Task: estimate the r2SCAN+rVV10 result for C6H24N4O8 (space group P-1).
Answer: mean electron effective mass 1.50 m_e

Task: estimate the r2SCAN+rVV10 result for AgPSe4 (space group C2/c).
Answer: mean Bader basin volume (Ag) 22.6 Å³, mean Bader basin volume (P) 15.2 Å³ and mean Bader basin volume (Se) 30.8 Å³

Task: estimate the r2SCAN result for Cu2Au2Bi (space group P4/mbm).
Answer: interband ε2 (0.5 eV) 56, interband ε2 (0.75 eV) 48, interband ε2 (1 eV) 36, interband ε2 (1.25 eV) 32, interband ε2 (1.5 eV) 36 and interband ε2 (2 eV) 23

Task: estimate the r2SCAN+rVV10 result for Nb4P2S21 (space group C2).
Answer: electron mass within layers 3.8 m_e, electron density of states mass 5.2 m_e, effective density of conduction states at 300 K 2.9e+20 per cm³, distance to the next conduction band 0.07 eV, hole mass 6.8 m_e and hole mass within layers 4.6 m_e